Calculated properties

We ran the study of doping limits (r²SCAN, against HSE06's band edges) on OsSeS [Pmn21, No. 31] and found that its n-type doping limit below the conduction band minimum is -0.78 eV and its p-type Fermi level limit above Ev is -0.54 eV.